## NaAg₂InCl₆ (R3)
MACE-MPA-0 (machine-learned potential) results
bulk modulus: 26 GPa

## CaZrCl₆ (Fm3̄m)
HSE06 results
volume: 35 Å³ per atom

## KRbLaBiSe₄ (P2/m)
r2SCAN results
lattice constant a: 7.588 Å
lattice constant b: 4.384 Å
lattice constant c: 8.228 Å
density: 5.027 g/cm³
mean distance to the nearest neighbour: 3.100 Å
β of the conventional cell: 107.9 °

## In₃ScO₆ (R3̄)
PBEsol results
static dielectric constant: 15

## RhAg₄ (I4/m), uniaxially strained by +1.2% along [001]
PBEsol results
lowest optical phonon at the zone centre (negative if imaginary): 114.9 cm⁻¹

## Mg₄CuGa (I422), under biaxial strain of +3% in the (100) plane
r2SCAN results
lowest optical phonon at the zone centre (negative if imaginary): 100.6 cm⁻¹

## Au2Ga2TeSe3 (C2)
HSE06 results
mean electron effective mass: 0.08 electron masses

## Cd2Zn5Te7 (R3m)
PET-MAD-S 1.6 (machine-learned potential) results
volume: 30 Å³ per atom